First-principles data

## the gas-phase ion-pair formation e⁻ + Mo(acac)2 → Mo(acac)⁺ + acac⁻ + e⁻, acac: acetylacetonato
PBE0-D3(BJ)//ωB97X-D3(BJ) results
remark: not checked against measurements
thermochemical threshold energy at 0 K: 8.08 eV

## the gas-phase dissociative electron attachment e⁻ + AlH3(C2H4) → AlH3⁻ + C2H4
CCSD(T)//ωB97X-D3(BJ) results
remark: not checked against measurements
thermochemical threshold energy at 0 K: 0.02 eV

## gas-phase DI process e⁻ + Y(SH)2 → 2e⁻ + Y(SH)⁺ + SH
PBE0-D3(BJ)//ωB97X-D3(BJ) results
remark: not checked against measurements
thermochemical threshold energy at 0 K: 9.94 eV

## dissociative electron attachment to gas-phase CHFCl yielding CHCl⁻ + F
r²SCAN-D4//ωB97X-D3(BJ) results
remark: not checked against measurements
thermochemical threshold energy at 0 K: 3.69 eV

## gas-phase dissociative electron attachment e⁻ + SH(NEtMe) → SH + NEtMe⁻
r²SCAN-D4//ωB97X-D3(BJ) results
remark: not checked against measurements
thermochemical threshold energy at 0 K: 1.74 eV

## gas-phase dissociative electron attachment e⁻ + Co(CO)(NO)(SMe2) → Co(CO)(NO)⁻ + Me2S
r²SCAN-D4//ωB97X-D3(BJ) results
remark: not checked against measurements
thermochemical threshold energy at 0 K: -0.04 eV

## the gas-phase ion-pair formation e⁻ + GaF(NH2) → Ga(NH2)⁺ + F⁻ + e⁻
r²SCAN-D4//ωB97X-D3(BJ) results
remark: not checked against measurements
thermochemical threshold energy at 0 K: 8.92 eV

## the gas-phase dissociative ionization e⁻ + NiF(dmap) → Ni(dmap) + F⁺ + 2 e⁻, dmap: 1-dimethylamino-2-propoxo
ωB97M-V//ωB97X-D3(BJ) results
remark: not checked against measurements
thermochemical threshold energy at 0 K: 22.71 eV

## gas-phase dissociative electron attachment e⁻ + AlCl(OiPr) → AlCl + OiPr⁻
ωB97M-V//ωB97X-D3(BJ) results
remark: not checked against measurements
thermochemical threshold energy at 0 K: 0.93 eV

## the gas-phase dissociative ionization e⁻ + BrF4 → BrF3⁺ + F + 2 e⁻
B2GP-PLYP-D3(BJ)//ωB97X-D3(BJ) results
remark: not checked against measurements
thermochemical threshold energy at 0 K: 13.11 eV

## gas-phase dissociative ionization e⁻ + Ta(OMe)4 → Ta(OMe)3 + OCH3⁺ (rearranged) + 2 e⁻
ωB97M-V//ωB97X-D3(BJ) results
remark: not checked against measurements
thermochemical threshold energy at 0 K: 10.90 eV

## the gas-phase dissociative electron attachment e⁻ + GeEtCl → GeEt + Cl⁻
PBE0-D3(BJ)//ωB97X-D3(BJ) results
remark: not checked against measurements
thermochemical threshold energy at 0 K: 0.64 eV

## e + MoF3Cl2 → Cl + MoF3Cl+ + 2e (dissociative ionization, gas phase)
B2GP-PLYP-D3(BJ)//ωB97X-D3(BJ) results
remark: not checked against measurements
thermochemical threshold energy at 0 K: 11.73 eV

## e + MnOCl → Cl + MnO+ + 2e (dissociative ionization, gas phase)
B2GP-PLYP-D3(BJ)//ωB97X-D3(BJ) results
remark: not checked against measurements
thermochemical threshold energy at 0 K: 12.29 eV

## gas-phase dissociative electron attachment e⁻ + isoprene → CH3CCH2 + C2H3⁻, parent molecule: 2-methyl-1,3-butadiene
ωB97M-V//ωB97X-D3(BJ) results
remark: not checked against measurements
thermochemical threshold energy at 0 K: 4.08 eV

## dissociative electron attachment to gas-phase GeH2(C2H4) producing GeH2⁻ and C2H4
CCSD(T)//ωB97X-D3(BJ) results
remark: not checked against measurements
thermochemical threshold energy at 0 K: -0.36 eV